Formula, Space group, System, Theory, Remark, Result
"Si0.5Ge0.5(100)-(2×1), with one H on each dimer atom", -, "reaction Si-H* + Si2Cl6 → Si-Si(SiCl3)Cl2* + HCl (ligand exchange on a hydrogen-ended surface; SiCl3 = trichlorosilyl), 1.22 nm² cell", transition-state theory on HSE06-D3(BJ)//r2SCAN+rVV10, not checked against measurements; one random arrangement of the alloy, log10 of the rate coefficient in s⁻¹ for crossing the barrier out of the adsorbed state at 300 °C -2.5; log10 of the rate coefficient in s⁻¹ for crossing the barrier out of the adsorbed state at 400 °C -0.1
single H atom inserted into amorphous Ta50C25N25, -, "in one cell, at the highest saddle of the easiest endless path, with nearby atoms Ta 1.74, Ta 1.75, N 1.89, Ta 2.06 Å away", r2SCAN meta-GGA, a learned potential made the glass, "imaginary vibrational frequency of H in the fixed host, lowest of three modes 775 cm^-1; frequency of the second-lowest of the three hydrogen vibrational modes with the host held fixed 1558 cm^-1; wavenumber of the highest of three localised hydrogen modes in a rigid host 2293 cm^-1"
isolated Zn adatom on Hf(0001) at an A step (square microfacet), -, -, RPBE, the slab's magnetism may be an artefact, "adsorption energy difference between the foot of the step and the terrace (step minus terrace, negative if the step is favored) -0.334 eV"
freestanding (001)-oriented monoclinic HfO2 (P21/c) thin film with a thickness of 6 cation layers, -, "(2×1) surface supercell, unpassivated, 1 Nb_Hf + 1 N_O per 53 Å², dopants in the central layers", r2SCAN+rVV10, not checked against measurements, shortest niobium–nitrogen distance 1.93 Å; average change in the vectors between bonded atoms far from any dopant 0.01 Å
ZrSiO4, I41/amd, "vacancy of Si, net spin 1 μB at charge -1 and 0 μB at charge -2, in a metastable form at charge -1", HISS, "one charge is never the lowest (negative U); such barriers missed their lab check, and real ones can be far lower", "ΔEb for electron capture, q = -1 (classical, from potential energy curves along the configuration coordinate) 1.35 eV; activation barrier for capture of an electron at charge -1, Marcus model 0.48 eV; Marcus activation energy for hole capture by the defect in charge state -2 0.36 eV"
zinc-blende GaP, F-43m, "Sb on Ga's site, net spin 0 μB at charge 0 and 1 μB at charge -1", DD-r2SCAN + one-dimensional multiphonon theory with HSE06 coupling, "from an extrapolated curve; such values missed their lab check badly, and real capture can be far faster", "electron trapping cross-section at 300 K, direct multiphonon mechanism, trap charge 0 before capture 8.3e-15 cm²"
F-43m AlAs containing 3.4×10²⁰ cm⁻³ of Se_As defects (1.56% of As sites), -, "neutral dopants in a periodic supercell, undoped r2SCAN lattice parameters, without SOC", HSE06 on r2SCAN geometries, not checked against measurements, "change in VBM energy due to doping, with the host atom cores as reference -0.023 eV; spectral weight retained by the valence band edge 98 %; atom-projected weight of Se at the valence band edge EV 0.4 %; CBM energy of the doped crystal relative to the pristine CBM, after alignment at the host cores -0.044 eV; band-unfolding weight of the CBM state 99 %; Se contribution to the conduction band minimum 1.7 %"
W at the [001] Σ17 (410) symmetric tilt GB in fcc Cu, -, number of solute atoms per unit GB area = 1.26 nm⁻², r2SCAN meta-GGA, this method missed its lab check, energy change on moving the solute from its most stable bulk Cu site to the most stable segregation site (negative if bound) -0.70 eV
amorphous In-Ga-Zn-O (In:Ga:Zn = 1:3:6), -, "O atom (bonded to 1 Ga and 3 Zn at 1.85 to 2.08 Å), undefected host, quenched structure no. 6", r2SCAN with semicore states, such values missed their lab check; a learned potential made the glass, NQCC C_Q for ¹⁷O -4.02 MHz
a-InGaZnO4 with 6.9 surface OH sites per nm², -, "band of the Ga-F stretch of F bonded to Ga and W (mixed with the Zn-O stretch of OH bonded to two Zn; one mode per cell) at the reacting site after the step O-H* + WF6 → O-WF5* + HF, cell area 1.2 nm²", rev-vdW-DF2, "one small patch, and a learned potential made the glass; the product may have lower forms", avg. bond length (stretching bonds) 1.968 Å
amorphous GaZnO_x (Ga/Zn = 1/1), -, "O atom (bonded to 3 Ga and 1 Zn; 3.32 Å from the defect) at an O vacancy (charge +2; the missing O was bonded to 2 Ga and 1 Zn; nearest metals Zn at 1.8 Å, Ga at 2.0 Å, Ga at 2.4 Å, Ga at 3.0 Å and Zn at 3.2 Å)", r2SCAN meta-GGA, such values missed their lab check; a learned potential made the glass, NQCC C_Q for ¹⁷O 2.88 MHz; EFG asymmetry parameter η 0.54
the reaction CH3CNCH2* → CH3CN* + CH2* on Ni/Si-terminated NiSi(010) (axes b < a < c), -, -, rev-vdW-DF2, not checked against measurements, reaction energy with each species adsorbed separately -0.44 eV
exchange reaction Al(C2H5)F2(g) + Zn(C2H5)2(g) → Al(C2H5)2F(g) + Zn(C2H5)F(g), -, -, CCSD(T)//ωB97X-D3(BJ), not checked against measurements, enthalpy change from reactants to products at 298 K 88.3 kJ mol⁻¹
polar orthorhombic Hf0.5Zr0.5O2 with Ce substituting for 12.5% of the cations, -, "Hf14Zr14Ce4O64 SQS (one configuration), (111) film strained biaxially by -2%, collective polarization reversal with role reversal of polar and spacer layers", DFT (PBEsol), the same calculation in r2SCAN+rVV10 missed its lab check; real films switch at far lower fields, "Ec (intrinsic, max. path slope, forward) 6.5 MV/cm; backward intrinsic coercive field (maximum-slope estimate from the switching path) 3.8 MV/cm"
α-cristobalite SiO2(101) with 4.9 single silanols per nm², -, "band of the Si-O stretch of OH bonded to Si (mixed with the bend of OH bonded to Si; motion of the slab's own bonds; 5 modes per cell) at the reacting site before the step O-H* + BCl3 → O-BCl2* + HCl, 1.6 nm² cell", r2SCAN+rVV10, such values missed their lab check in r2SCAN+rVV10, lowest harmonic frequency in the band 891 cm^-1; highest harmonic frequency in the band 957 cm^-1
tetragonal (P42/nmc) ZrO2 with Ba on 6.25% of the cation sites and compensating vacancies on 3.12% of the O sites, -, "clamped to the polar phase's (001) plane at 0% biaxial strain, in its own lowest orientation, one quasi-random Zr30Ba2O62 cell", DFT (PBEsol), "the same calculation in r2SCAN+rVV10 missed its lab check; the tetragonal cell is distorted, and is tetragonal only on average", film energy relative to the polar orthorhombic phase (Pca2_1) film 25.5 meV per formula unit
amorphous Ga-Zn oxide (Ga:Zn = 1:5), -, "O atom (bonded to 4 Zn; 2.70 Å from the defect) at interstitial H (charge -1; as H on metal; nearest metals Zn at 1.7 Å, Ga at 1.8 Å, Zn at 2.2 Å, Zn at 3.0 Å and Zn at 3.1 Å)", r2SCAN meta-GGA, "not checked against measurements; a learned potential made the glass; usually not the lowest form at this charge; without the cell's charged background, about 0.2 eV higher per unit of positive charge; with the core hole its sign may differ", "initial-state O 1s core-level shift (CLS) from the mean O binding energy in the defect-free film -0.12 eV; initial-state contribution to the O 1s binding energy shift, referenced to the same atom with no defect present -0.10 eV"
clean α-Al2O3(1-102) surface, -, "etch step Cl2(g) → Cl (on 1 Al) + Cl (on 1 O) (Cl2 breaking its Cl-Cl bond), 1.22 nm² surface cell", HSE06-D3(BJ)//r2SCAN+rVV10, not checked against measurements, E_ads of the reactant (negative if bound) -0.69 eV; ΔE_rxn from isolated reactants to product -0.56 eV
the aqueous oxidation of the Si-Ge bond of Si(GeH3)(SiH3)(OH)-GeH3 (a cluster model of SiGe) by peracetic acid, -, "3 further explicit waters, etchant at 1 mol/L, multistep oxidation", ωB97M-V/C-PCM//B3LYP-D4, this method missed its lab check; ωB97M-V's barriers for Ge and SiGe are far above those from measured etch rates, Gibbs free energy barrier at 25 °C (largest rise from the reactants or any preceding minimum) 93.2 kJ mol⁻¹; log10 of the Eyring rate constant per bond (s⁻¹) at 25 °C and 1 M etchant -3.5
Si2N2O, -, "primary knock-on silicon atom, sinoite structure with axes ordered c < b < a, struck atom with 3 N and 1 O neighbours, 200-atom supercell at 0 K, kicked along [0.15 0.22 -1], 48° from pointing at a bonded neighbour, on a path that misses the N atom 3.1 Å ahead by 0.8 Å", r2SCAN molecular dynamics, -, peak kinetic energy of any non-PKA atom (11.9 eV recoil) 2.0 eV; peak kinetic energy of any non-PKA atom (14.3 eV recoil) 2.2 eV; peak kinetic energy of any non-PKA atom (17.2 eV recoil) 2.4 eV; peak kinetic energy of any non-PKA atom (20.6 eV recoil) 2.8 eV; peak kinetic energy of any non-PKA atom (24.8 eV recoil) 3.0 eV; peak kinetic energy of any non-PKA atom (29.7 eV recoil) 3.3 eV
chd adsorbed on Rh(111) precovered with 1.3 hfac per nm², -, "1.57 nm² cell, chd: 1,3-cyclohexadiene, hfac: hexafluoroacetylacetonate", optB88-vdW//rev-vdW-DF2, the same calculation in rev-vdW-DF2 missed its lab check on clean surfaces; the clean surface's cell may differ in width, coverage-induced change in adsorption energy from the clean surface (positive if weaker) -0.30 eV
interstitial H near the interface of Al2O3 on Ge(001), -, "0.0 Å into the amorphous Al2O3 from interface 2, the lower (001) face of Ge against Al2O3, bonded to 1 O at charge +1, bonded to 1 Ge at charge -1", HSE06 hybrid DFT, one site in one model; one charge is only metastable; its depth differs with its charge; this method missed its lab check; includes rebonding, "offset ΔQ of the potential energy minima in the configuration coordinate diagram, +1/-1 6.8 amu^½ Å"
shorted capacitor of wurtzite Al0.67Sc0.33N (0001) on Mo(110) and under Ti-ended TiN(111), -, "8 cation planes thick, ordered alloy with zigzag chains of the rarer cation, bcc Mo and rock-salt TiN strained to fit the film, abrupt single-domain model, polarized toward the top interface, planes counted from the interface that the polarization points away from", r2SCAN+rVV10, not checked against measurements; the top electrode is strained by up to 5.6%, mean Bader charge per cation in cation plane 7 2.22 e; mean Bader charge per cation in cation plane 8 1.74 e
Cl loss from MoO2Cl2* to give MoO2Cl* and Cl* on the Si-terminated (112) facet of tetragonal-phase MoSi2 already carrying 7.3 H adatoms per nm², -, surface cell area 1.24 nm², harmonic transition-state theory on RPBE//rev-vdW-DF2, "the surface itself rearranges; the layer rearranges into a higher form than its reference, and a lower one may exist; may be too fast, as any rise to the separated fragments isn't counted", "log10 γ (reaction probability per gas-phase collision with the surface, no blocking by the layer, 300 °C) -0.1"
cubic Y2O3, Ia-3, "Ti on Y's site, charge 0, spin 1/2, on the Y site with 6 O at a mean 2.28 Å, about S6 symmetry, nucleus: Y with 6 O at 2.25 to 2.32 Å, 3.46 Å from the atom with the most spin, mean of 6 alike", PBEsol on HSE06 geometries, -, Voronoi atomic spin population ρ 0.002 electrons
F diffusion into the Co/Si-terminated CoSi2(110) surface, -, "θ_F = 1.2 atoms/nm², lowest surface minimum → lowest subsurface minimum ≤ 2.15 Å deep", r2SCAN+rVV10 + harmonic transition-state theory on rescaled rev-vdW-DF2 geometries and vibrations, not checked against measurements, common logarithm of the first-order rate constant (s⁻¹) at 200 °C -36.4; common logarithm of the first-order rate constant (s⁻¹) at 300 °C -27.9; common logarithm of the first-order rate constant (s⁻¹) at 400 °C -22.0
BN, F-43m, "primary knock-on nitrogen atom, PKA bonded to 4 B, 184-atom supercell, 0 K, recoil along [1 0.08 0.09], 55° from the direction to a bonded neighbor, impact parameter 0.5 Å relative to the N atom 3.6 Å ahead", r2SCAN molecular dynamics, not checked against measurements; from the kinematics of one head-on collision with a free atom, minimum hydrogen ion kinetic energy to reach the recoil threshold for any stable defect 113 eV; minimum helium ion kinetic energy to reach the recoil threshold for any stable defect 41.1 eV; minimum boron ion kinetic energy to reach the recoil threshold for any stable defect 28.9 eV; minimum fluorine ion kinetic energy to reach the recoil threshold for any stable defect 29.1 eV; minimum argon ion kinetic energy to reach the recoil threshold for any stable defect 36.9 eV; minimum arsenic ion kinetic energy to reach the recoil threshold for any stable defect 53.5 eV
"1:3 reaction of gaseous ZrI4 and SiH3CH3 yielding one formula unit of solid ZrSi2 plus SiI4(g), 3 H2(g) and 3 CH4(g)", -, -, rev-vdW-DF2, "this method missed its lab check, putting depositions too far uphill", ΔE_rxn (electronic) -0.76 eV; reaction Gibbs energy at 200 °C with all gaseous species at partial pressures of 1 bar -1.93 eV; reaction Gibbs energy at 300 °C with all gaseous species at partial pressures of 1 bar -2.18 eV; reaction Gibbs energy at 400 °C with all gaseous species at partial pressures of 1 bar -2.43 eV
4H-SiC, -, "Sc_Si-C_i complex, lowest-energy configuration for each charge state", r2SCAN meta-GGA, not checked against measurements, "V_rel (q = 0) 19.7 Å^3; strain derivative of the formation energy in charge state 0 under tensile biaxial strain in the (001) plane -720 meV/%; dE_f/dε for uniaxial stress ∥ [100] (ε > 0 in tension, q = 0, min. over orientations) -336 meV/%; strain derivative of the defect formation energy for uniaxial stress along [100] (tensile strain positive), charge state 0, maximum over defect orientations -192 meV/%"
amorphous In-Ga-Zn-O (In:Ga:Zn = 1:2:1), -, "O atom (bonded to 2 In and 1 Ga at 1.85 to 2.11 Å), undefected host, quenched structure no. 6", r2SCAN with semicore states, such values missed their lab check; a learned potential made the glass, NQCC C_Q for ¹⁷O 3.65 MHz
isolated In adatom on Zn(0001) at an A step (square microfacet), -, -, transition-state theory on PBEsol with r2SCAN+rVV10's prefactor, the same calculation in r2SCAN+rVV10 missed its lab check on barriers, single-path rate of adatom descent at the step via the hopping mechanism at 25 °C 2e+09 s⁻¹; single-path rate of adatom descent at the step via the hopping mechanism at 100 °C 6.6e+09 s⁻¹; single-path rate of adatom descent at the step via the hopping mechanism at 250 °C 2.6e+10 s⁻¹
single sodium atom on the (100) face of iridium, -, -, RPBE, the same calculation in r2SCAN+rVV10 missed its lab check on metal adatoms, adsorption energy relative to the free atom (negative = bound) -2.645 eV